| Crystal | Space group | System | Functional | Remark | Result | lab value |
|---|---|---|---|---|---|---|
| Ti2WHfO8 | Pmm2 | bismuth-for-titanium substitution (BiTi) (site 1 of 2), sublattice concentration 1/4 | DFT (PBEsol) | - | substitution energy 5.22 eV | - |
| NiFeAs4 (11-20) surface | R-3m | 4.1-Å-thick slab | rSCAN | doubtful | vacuum work function 4.93 eV | - |
| SnAg2Te3 | Imm2 | - | SevenNet-0 (machine-learned potential) | - | bulk modulus 31 GPa | - |
| Sb4S3Te3 | Cm | sheet, 2 layers | vdW-DF-C09 | doubtful | electron affinity χ 4.14 eV | - |
| CuAu-I ordered InGaAs2 | P-4m2 | Si substituting for Ga, 1 in 8 | vdW-DF | doubtful: it includes the strain energy of another functional's geometry | substitution energy 1.29 eV | - |
| cubic potassium hexabromoplatinate (111) surface | Fm-3m | 5.8-Å-thick slab | DFT (PBE) | - | electron affinity χ 4.70 eV | - |
| Al2NP | R3m | oxygen-for-nitrogen substitution (ON), 25% O doping | PBE+D3(BJ) | - | lattice parameter c 17.01 Å; average nearest-neighbor distance at the 4-coordinate dopant site 2.186 Å; atomic volume change ΔΩ/Ω0 3.385 % | - |
| NiAs-type titanium monosulfide | - | - | DFT-LDA | - | density of electronic states g(E) within roughly 0.2 eV on either side of the Fermi level 0.566 states/eV per atom; mean Fermi speed 2.820 10⁵ m/s | - |
| Ni2P2As3F3 | Cm | nanosheet, 1L | rev-vdW-DF2 | doubtful | vacuum work function 4.84 eV | - |
| α-bismuth (10-11) surface | - | 7.6-Å-thick slab | r2SCAN meta-GGA | doubtful | vacuum work function 4.42 eV | Bi (R-3m): work function = 4.32 eV (photoelectric) |
| C49 zirconium disilicide (110) surface | - | 7.1-Å-thick slab | PET-OMat-S (machine-learned potential) | - | surface formation energy 1.71 J/m² | - |
| MoP | P63/mmc | neutral Mo vacancy (site 2 of 2), 32-atom cell | DFT (PBEsol) | - | mean radial shift ⟨Δr⟩ of the defect's first neighbours (negative if inward) -0.077 Å; maximum host-atom displacement Δr_max 0.077 Å | - |
| hexagonal SnNi3 (0001) surface | - | 4.2-Å-thick slab | DFT (PBE) | doubtful: it includes the strain energy of another functional's geometry | surface formation energy 1.25 J/m² | - |
| chromium gallium carbide MAX phase (11-20) surface | - | 4.3-Å-thick slab | DFT (PBEsol) | doubtful | mean NN distance 2.045 Å; slab thickness between the outermost nuclei 3.068 Å; minimum nearest-neighbour distance 1.845 Å | - |
| B1 lead(II) sulfide | - | neutral lithium in an interstitial position (Li_i), Pb-rich case, periodic cell with 32 atoms | PET-MAD-S 1.6 (machine-learned potential) | - | E_f -0.59 eV | - |
| FeI2 | P-3m1 | - | DFT (PBE) | not the ground state; doubtful: it includes the strain energy of another functional's geometry | enthalpy of formation -0.22 eV per atom | formation enthalpy = -116.4 kJ/mol (298 K) |
| MoWN2 | P63/mmc | - | DFT-LDA | - | lowest zone-center optical phonon frequency (negative if imaginary) 83.74 cm-1 | - |
| fcc palladium (111) surface | - | 13.7-Å-thick slab | DFT (PBEsol) | - | density of electronic states g(E) within roughly 0.2 eV on either side of the Fermi level 2.340 states/eV per atom | - |
| TiHfTe4 | P-3m1 | bismuth-for-hafnium substitution (BiHf), sublattice concentration 1/4 | PET-MAD-S 1.6 (machine-learned potential) | doubtful: it includes the strain energy of another functional's geometry | substitution energy 2.93 eV | - |
| Ir2YSi2 | I4/mmm | - | DFT-LDA | - | density of electronic states g(E) within roughly 0.4 eV on either side of the Fermi level 0.322 states/eV per atom | - |
| nickel phosphorus trisulfide | - | nanosheet | r2SCAN meta-GGA | doubtful | vacuum work function 5.20 eV | - |
| PbSnSi4Ge6 | Pm | - | PET-OMAD-S (machine-learned potential) | - | average volume per atom 23.8 Å³/atom | - |
| AlFe2Mn | I4/mmm | - | DFT (PBEsol) | - | a 3.960 Å; lattice parameter c 5.587 Å | - |
| In4TeSe2S | P3m1 | neutral tellurium-on-selenium antisite defect (TeSe) (site 1 of 2), cell size N_atoms = 32 | PBE+D3(BJ) | - | mean radial shift ⟨Δr⟩ of the defect's first neighbours (negative if inward) 0.064 Å; maximum host-atom displacement Δr_max 0.066 Å | - |